DFT results

| compound | space group | case | method | remark | V/N [Å3/atom] |
|---|---|---|---|---|---|
| MgGa$_{6}$Al | P4/mmm | - | DFT-r2SCAN | - | 17 |
| ordered HfSe$_{1.8}$Te$_{0.2}$ | P3m1 | - | r2SCAN+D3(BJ) | - | 26 |
| ordered Zr$_{1.5}$Hf$_{0.5}$AlC | P$\bar{3}$m1 | - | DFT-PBEsol | - | 17 |
| Rb$_{4}$ZnCdPbSn | Cm | - | DFT-PBEsol | - | 40 |
| Sr$_{2}$HfPtO$_{6}$ | Fm$\bar{3}$m | at 2.5 GPa | DFT-HSE06 | - | 13 |
| Fe$_{3}$CoMn$_{2}$ | C2/m | -1.6% biaxial strain in the (001) plane | MEAM (force field) | - | 12 |
| Rb$_{2}$PbBr$_{4}$ | C2/m | - | PET-OMat-S (machine-learned potential) | doubtful: it relaxed to a cell whose proportions differ from the given one's by over 8% | 40 |
| Lu3Ru2Al | P4/mmm | -3.6% biaxial strain in the (001) plane | DFT-r2SCAN | - | 19 |
| Cu$_{2}$HgSnS$_{4}$ | I$\bar{4}$2m | -2% biaxial strain in the (001) plane | PET-OMat-S (machine-learned potential) | - | 22 |
| Hf$_{3}$S$_{2}$SeTe$_{3}$ | R3 | - | r2SCAN+D3(BJ) | - | 27 |
| ordered ZnSe$_{0.5}$S$_{0.5}$ | Pmc2$_{1}$ | - | DFT-HSE06 | - | 22 |
| Sr2LuNbO6 | C2/m | - | MACE-MPA-0 (machine-learned potential) | - | 14 |